First-principles data

* interface between largely disordered ZnZr and amorphous HfO2, with 4.5 interfacial O atoms per nm²: DFT (r2SCAN) (remark: a learned potential made the glass; this method failed its lab check) WF_eff 3.549 eV
* GaN(0001) covered by TaCr2: DFT (r2SCAN) interfacial energy γ 1.13 J/m2
* Si(111)/CoSi2(111) heterointerface of type B with Bi atoms occupying Si sites, 0.65×10¹⁴ cm⁻²: DFT (r2SCAN) (remark: an idealized interface; this method failed its lab check) ΔΦ_Bn (doped − undoped) -0.07 eV
* IrSn2 on InGaP2(001): r2SCAN with HSE06 band edges (remark: this method failed its lab check) electron Schottky barrier 0.97 eV, hole Schottky barrier 0.76 eV
* Sc3In on Ga2AsP(110): DFT (r2SCAN) interfacial energy γ -1.18 J/m2
* InAlP2(110) covered by Mg2Y: r2SCAN with HSE06 band edges (remark: this method failed its lab check) electron Schottky barrier 0.79 eV, hole Schottky barrier 1.44 eV
* Hg0.1875Zn0.8125Se–ZnSe heterointerface on GaAs(001): HSE06+SOC CBO (ZnSe relative to Hg0.1875Zn0.8125Se) 0.482 eV, VBO (Hg0.1875Zn0.8125Se relative to ZnSe) 0.177 eV, calculated bandgap of Hg0.1875Zn0.8125Se 1.659 eV, calculated bandgap of ZnSe 2.318 eV
* Pd(111) in contact with In2O3(0001) (corundum structure): r2SCAN+rVV10 interface spacing 2.15 angstrom
* CsCl(110) on SrZnO2(001): r2SCAN+rVV10 with HSE06 band edges VBO (CsCl relative to SrZnO2) -1.59 eV, CBO (CsCl relative to SrZnO2) 1.15 eV
* interface between Bi3Tl and amorphous HfO2: r2SCAN with HSE06 band edges (remark: a learned potential made the glass; doubtful) hole Schottky barrier 3.671 eV
* amorphous Zr0.6Hf0.4O2 on GaP: dielectric-dependent PBE0 (remark: a learned potential made the glass; this method failed its lab check) calculated E_g (insulator) 5.634 eV
* GaAs0.25Sb0.75–InAs heterointerface on InP(110): HSE06+SOC CBO (InAs relative to GaAs0.25Sb0.75) -0.732 eV, VBO (GaAs0.25Sb0.75 relative to InAs) 0.438 eV, calculated bandgap of GaAs0.25Sb0.75 0.669 eV, calculated bandgap of InAs 0.375 eV
* Ti2GaN(0001) on a Ho2O3(100) substrate: r2SCAN+rVV10 (remark: this method failed a lab check: work of separation) separation work 1.91 J/m2
* WB(001) on a Cu3AsS4(110) substrate: r2SCAN+rVV10 (remark: this method failed a lab check: work of separation) separation work 1.61 J/m2
* Ba3P4(110) on PdSe2(001): r2SCAN+rVV10 with HSE06 band edges VBO (Ba3P4 relative to PdSe2) -0.01 eV
* KTbS2(10-14) on CuAlTe2(110): r2SCAN+rVV10 with HSE06 band edges (remark: 4f levels left out) VBO (KTbS2 relative to CuAlTe2) -1.02 eV, CBO (KTbS2 relative to CuAlTe2) 0.01 eV
* LiBr(110) on monoclinic Al2O3(100): r2SCAN+rVV10 with HSE06 band edges VBO (LiBr relative to Al2O3) 1.14 eV, CBO (LiBr relative to Al2O3) 0.63 eV
* MgAl2O4(111) on MgGeN2(010): r2SCAN+rVV10 with HSE06 band edges VBO (MgAl2O4 relative to MgGeN2) -1.16 eV, CBO (MgAl2O4 relative to MgGeN2) 1.94 eV
* SiO2(101) [P41212] on Ba5Ta4O15(0001): r2SCAN+rVV10 with HSE06 band edges VBO (SiO2 relative to Ba5Ta4O15) -3.75 eV, CBO (SiO2 relative to Ba5Ta4O15) -0.55 eV
* crystalline Nb3ZrN4 on amorphous Al2O3 with 7 O/nm² between them: DFT (r2SCAN) (remark: a learned potential made the glass) vacuum WF of the gate electrode with the dielectric removed 5.300 eV
* Fm-3m SrO(100) on Fm-3m HfO2(111): r2SCAN+rVV10 separation work 0.45 J/m2, d_min (film–substrate) 2.79 angstrom, interfacial dipole -0.36 eV
* As2Se3(010) on KErS2(10-14): r2SCAN+rVV10 with HSE06 band edges (remark: 4f levels left out) VBO (As2Se3 relative to KErS2) 0.13 eV, CBO (As2Se3 relative to KErS2) -1.10 eV
* MnSb(10-10) on a Sr2Ta2O7(010) substrate: r2SCAN+rVV10 d_min (film–substrate) 3.51 angstrom, interfacial dipole 0.06 eV
* interface between Ir3Sr and amorphous ZrO2: r2SCAN with HSE06 band edges (remark: a learned potential made the glass; doubtful) hole Schottky barrier 4.251 eV